Simulation summary

| crystal | symmetry | system | method | remark | result |
|---|---|---|---|---|---|
| a single Ge adatom on Co(0001) | - | - | transition-state theory on RPBE | the same calculation in r2SCAN+rVV10 missed its lab check on barriers; only a scale, as the barrier is under 3 kT | adatom hop rate per path along the easy diffusion direction at 25 °C 5.7e+11 s⁻¹; adatom hop rate per path along the easy diffusion direction at 100 °C 6.5e+11 s⁻¹; adatom hop rate per path along the easy diffusion direction at 250 °C 7.5e+11 s⁻¹; adatom hop rate per path along the easy diffusion direction at 400 °C 8.1e+11 s⁻¹ |
| wurtzite-type Al₀.₇₅Sc₀.₂₅N with gallium substituted on 16.7% of the cation sites | - | (0001) film, in-plane biaxial strain -3%, a single quasi-random Al₂₈Sc₁₂Ga₈N₄₈ configuration | r2SCAN+rVV10 | - | effective coordination number of Al 4.0; average bond length of Al 1.877 angstrom; effective coordination number of Ga 4.0; average bond length of Ga 1.934 angstrom; effective coordination number of Sc 4.0; average bond length of Sc 2.047 angstrom |
| (001) CuCl₂ | - | reaction Cu* + 2 Cl* + TMEDA(g) → Cu vacancy + CuCl2(TMEDA)(g) (TMEDA = tetramethylethylenediamine) at a top Cu atom (originally bonded to 4 Cl), 1.67 nm² surface cell | RPBE//r2SCAN+rVV10 | not checked against measurements; a lower magnetic state may exist; its electronic state is in doubt | overall reaction energy per atom removed 0.31 eV |
| bare AlN(10-10) surface | - | C atom (bonded to 3 H and Al; one of 2 alike) of intact adsorbed AlMe3, θ = 1.08 nm⁻² | r2SCAN ΔSCF on r2SCAN+rVV10 geometries | its lab check passed, but had no case like this; at best metastable, as a reacted form is lower | C 1s core-electron binding energy (CEBE) from the adsorbate-free substrate's vacuum level on a scale anchored to one measured line 287.91 eV |
| aqueous conversion of [Sn(H2PO4)(H2O)4]⁺ (square pyramidal, singlet, ligand bound by 1 phosphoryl O, protonated at phosphoryl O ×2) to [Sn(H2PO4)(H2O)3]⁺ (seesaw, singlet, ligand bound by 1 phosphoryl O, protonated at phosphoryl O ×2) | - | balanced by liquid water; ligand, in any protonation state: phosphate | ωB97M-V/SMD//B3LYP-D4 with 12 explicit outer waters and a learned potential's vibrations | not checked against measurements; unsure by about 10 kJ/mol | standard Gibbs energy change (ΔG°, 25 °C) 10.0 kJ mol⁻¹ |
| initially clean Ni(100) after adsorption of 25.0 H atoms per nm² | - | reaction H(g) → H(surface), 0.96 nm² surface cell | RPBE//r2SCAN+rVV10 | r2SCAN+rVV10 missed its lab check; a rebuilt layer, which a real surface needn't reach; its electronic state is in doubt | average reaction energy from zero to this coverage -2.48 eV |
| the gas-phase dissociation Rh(dmae)2⁻ → Rh(dmae) + dmae⁻ | - | dmae: 2-dimethylaminoethoxo | ωB97M-V//ωB97X-D3(BJ) | not checked against measurements; a ground state's spin is unsure; spin-contaminated | fragmentation energy at 0 K 3.45 eV |
| amorphous SiO2 with 4.1 OH per nm² | - | band of the bend of OH bonded to Si (mixed with the Si-O stretch of OH bonded to Si; motion of the slab's own bonds; the lower in wavenumber of 2 such; one mode per cell) at the reacting site before the step O-H* + O-SiH3* → (O)2SiH2* + H2 (earlier: SiH3(NiPr2) binds at O-H and loses NiPr2 as HNiPr2), 1.5 nm² cell | PBEsol | such values missed their lab check in r2SCAN+rVV10; one small patch, and a learned potential made the glass | harmonic frequency 1051 cm⁻¹ |
| gas-phase electron-impact dissociative ionization W(CO)₃(N₂) + e⁻ → CO⁺ + W(CO)₂(N₂) + 2e⁻ | - | - | PBE0-D3(BJ)//ωB97X-D3(BJ) | not checked against measurements | thermodynamic threshold (T = 0 K) 16.58 eV |
| gas-phase dissociative ionization e⁻ + SiH3CH2SiH2Me → SiH3CHSiH2CH3 + H⁺ + 2 e⁻ | - | parent molecule: 1,3-disilabutane | PBE0-D3(BJ)//ωB97X-D3(BJ) | not checked against measurements | thermodynamic threshold (T = 0 K) 17.69 eV |
| T-phase (P42/nmc) ZrO₂ (112) film with 8 layers of metal ions and vacuum on both sides | - | indexing cell 3.6 Å × 3.6 Å × 5.2 Å, H₂O uptake of 5 per 37 Å² per side | r2SCAN+rVV10 | not checked against measurements; it may have no barrier to the lower form; only metastable | mean interplanar spacing of cation planes 1 and 2 over both film surfaces, indexed from each surface inwards 1.801 angstrom; mean interplanar spacing of cation planes 2 and 3 over both film surfaces, indexed from each surface inwards 1.867 angstrom; mean interplanar spacing of cation planes 3 and 4 over both film surfaces, indexed from each surface inwards 1.806 angstrom; mean interplanar spacing of cation planes 4 and 5 over both film surfaces, indexed from each surface inwards 1.843 angstrom |
| Au | Fm-3m | Mn_Au at the (111) intrinsic stacking fault | RPBE on r2SCAN geometries | not checked against measurements | E_seg at the site nearest the fault plane, negative for binding 0.016 eV; segregation energy at the lowest-energy site near the fault (negative = bound) 0.000 eV |